With PBEsol on r2SCAN geometries, we obtain for beryllium impurity atoms dissolved in RuSi in Pm-3m (rich limits from the elemental reference phases or the onset of spontaneous vacancy formation, neglecting secondary compound phases) (remark: the same calculation in r2SCAN missed its lab check; may not be converged with the cell's size; this route is in doubt) an equilibrium activation energy of diffusion by Si vacancies, from its most stable site (Ru-rich) of 2.37 eV and an equilibrium activation energy of diffusion by Si vacancies, from its most stable site (Si-rich) of 3.29 eV.